DFT results

Pb₂SnTiO₆ (Pmm2)
functional: RPBE
remark: doubtful: it includes the strain energy of another functional's geometry
ΔH_f: -1.63 eV atom⁻¹

Pb₂SnTiSe₆ (Pmm2)
functional: GGA-PBEsol
remark: doubtful: it includes the strain energy of another functional's geometry
ΔH_f: -0.44 eV atom⁻¹

BaSrHf₂O₆ (Fm3̄m)
functional: rSCAN
ΔH_f: -3.74 eV atom⁻¹

Eu₃Ni₄In₄ (I4̄3m)
functional: MACE-MPA-0 (machine-learned potential)
ΔH_f: -0.35 eV atom⁻¹

Mg₂CdZnSe₄ (P4/mmm)
functional: r2SCAN+rVV10
ΔH_f: -1.01 eV atom⁻¹

Cu₂SnGeO₄ (Cm)
functional: r2SCAN+rVV10
remark: doubtful: it includes the strain energy of another functional's geometry
ΔH_f: -0.91 eV atom⁻¹

Sc₂InGaO₆ (P3̄m1)
functional: r²SCAN
remark: doubtful: it includes the strain energy of another functional's geometry
ΔH_f: -2.73 eV atom⁻¹

GaInAlN₃ (Imm2)
functional: MACE-MPA-0 (machine-learned potential)
ΔH_f: -0.24 eV atom⁻¹

Cs₂TiWCl₆ (P3̄m1)
functional: r²SCAN
remark: doubtful: it includes the strain energy of another functional's geometry
ΔH_f: -1.53 eV atom⁻¹

Hf₃Zr₃Al₆C₁₀ (P3̄m1)
functional: r²SCAN
remark: doubtful: it includes the strain energy of another functional's geometry
ΔH_f: -0.77 eV atom⁻¹

HfTiSiGe (Pmm2)
functional: PW91
remark: doubtful: it includes the strain energy of another functional's geometry
ΔH_f: -0.43 eV atom⁻¹

Ta2Nb3As5 (R-3m)
functional: PET-OMAD-S (machine-learned potential)
ΔH_f: -0.19 eV atom⁻¹

BaSrTi2O6 (Fm-3m)
functional: MACE-MPA-0+D3(BJ) (machine-learned potential)
ΔH_f: -3.35 eV atom⁻¹

Au₅Sb (R32)
functional: PBE+D3(BJ)
remark: doubtful: it includes the strain energy of another functional's geometry
ΔH_f: 0.02 eV atom⁻¹

ordered W₀.₅Mo₀.₅O₃ (Cmcm), Cmcm order with 67% unlike pairs
functional: GGA-PBEsol
ΔH_f: -2.08 eV atom⁻¹

ordered NbS₀.₅Se₁.₅ (P3m1)
functional: LDA
remark: doubtful: it includes the strain energy of another functional's geometry
ΔH_f: -1.03 eV atom⁻¹

Sc2Nb2CN3 (R-3m)
functional: PET-MAD-S 1.6 (machine-learned potential)
ΔH_f: -1.34 eV atom⁻¹

In₂NP (P6̄m2)
functional: rVV10
ΔH_f: 0.59 eV atom⁻¹

HfZrGe₂S₈ (P2)
functional: GGA-PBE
ΔH_f: -0.74 eV atom⁻¹

Rh₂NiCu (Cm)
functional: r²SCAN
remark: doubtful: it includes the strain energy of another functional's geometry
ΔH_f: 0.11 eV atom⁻¹

ordered Sn₀.₂₅Ge₀.₅Si₀.₂₅ (Cm), Cm order with 62% unlike pairs
functional: revTPSS
remark: doubtful: it includes the strain energy of another functional's geometry
ΔH_f: 0.07 eV atom⁻¹

Au₃Pd₃In₂Sn (P3m1)
functional: SevenNet-0 (machine-learned potential)
ΔH_f: -0.23 eV atom⁻¹

Sr₂CaMoO₆ (Fm3̄m)
functional: r²SCAN
ΔH_f: -2.91 eV atom⁻¹

Li2CoVF7 (Imma)
functional: PBE+U
ΔH_f: -2.90 eV atom⁻¹